Calculated properties

AuBi₂Cl₃S₂ (C2/m) by vdW-DF3-opt2 → crystal density 6.77 g cm⁻³, energy relative to the most stable decomposition products 67 meV per atom
CrMn₂O₆ (P4₂/mnm) by r2SCAN+U → crystal density 5.12 g cm⁻³
FeRu₂Si₂ (C2/m) by PBE → crystal density 8.44 g cm⁻³, energy relative to the most stable decomposition products 37 meV per atom, atomisation energy per atom 5.98 eV per atom, DOS at EF 0.27 per eV per atom
Hf₃LuTi₂ (P6̄2m) by r2SCAN → crystal density 10.39 g cm⁻³, atomisation energy per atom 5.40 eV per atom, DOS at EF 0.87 per eV per atom
Cr₂CsF₆ (Imma) by r2SCAN → crystal density 4.06 g cm⁻³, energy relative to the most stable decomposition products 6 meV per atom, atomisation energy per atom 4.47 eV per atom, DOS at EF 0.32 per eV per atom
NiAs-type iron monosulfide (P6₃/mmc) by r2SCAN → crystal density 4.87 g cm⁻³, energy relative to the most stable decomposition products 117 meV per atom, atomisation energy per atom 4.24 eV per atom, DOS at EF 0.68 per eV per atom [experiment: density = 4.7 g/cm³ (hexagonal, 300 K), cohesive energy = 4.14 eV per atom (NiAs type)]
Nd4N2Se3 (C2/c) by r2SCAN → crystal density 6.43 g cm⁻³, energy relative to the most stable decomposition products -28 meV per atom
Ir₂MnZr (Pmmm) by r2SCAN → crystal density 13.79 g cm⁻³, energy relative to the most stable decomposition products 14 meV per atom, atomisation energy per atom 6.51 eV per atom, DOS at EF 0.30 per eV per atom
LaYP2 (R-3m) by r2SCAN → crystal density 4.74 g cm⁻³, DOS at EF 0.05 per eV per atom
CoFePt₂ (I4̄m2) by r2SCAN+rVV10 → crystal density 15.53 g cm⁻³, energy relative to the most stable decomposition products 88 meV per atom, atomisation energy per atom 5.74 eV per atom, DOS at EF 0.60 per eV per atom
SnO (tin(II) oxide) (R3̄) by optB86b-vdW → crystal density 5.15 g cm⁻³, energy relative to the most stable decomposition products 77 meV per atom [experiment: SnO (tP4, P4/nmm): density = 6.45 g/cm³]
H₈IrLi (I4̄) by r2SCAN+D4 → crystal density 3.96 g cm⁻³, energy relative to the most stable decomposition products 64 meV per atom
Li₄GeO₄ (lithium orthogermanate) (Cmcm) by PBE → crystal density 3.07 g cm⁻³, atomisation energy per atom 4.50 eV per atom
Os2TaAl (Fm-3m) by r2SCAN → crystal density 16.49 g cm⁻³, energy relative to the most stable decomposition products -185 meV per atom, atomisation energy per atom 7.60 eV per atom, DOS at EF 0.03 per eV per atom
LiBaInAs2 (I-4m2) by r2SCAN → crystal density 5.38 g cm⁻³, atomisation energy per atom 3.32 eV per atom
BaP₃Zn₃ (Pm3̄n) by r2SCAN → crystal density 4.72 g cm⁻³, energy relative to the most stable decomposition products 58 meV per atom, atomisation energy per atom 3.00 eV per atom, DOS at EF 0.15 per eV per atom